Calculated properties

At the DFT-PBE level, ScNiSi₂ in #63 shows a heat of formation of -0.68 eV per atom. At the r2SCAN+rVV10 level, Ti₂Fe₃Sb₂ in #160 shows a heat of formation of -0.25 eV per atom. According to DFT-PBE, UNCl in #129 has a heat of formation of -1.60 eV per atom. At the DFT-r2SCAN level, C15 SrRh₂ shows a heat of formation of -0.28 eV per atom. According to r2SCAN+U, Nd2FeO5 in C2 has a heat of formation of -2.86 eV per atom. According to r2SCAN+U, CeUO₄ in #166 has a heat of formation of -3.76 eV per atom. At the r2SCAN+U level, Na4NiOF4 in P4/nmm shows a heat of formation of -2.56 eV per atom. At the DFT-r2SCAN level, Sr₂MgZnSi₂ in #26 shows a heat of formation of -0.43 eV per atom.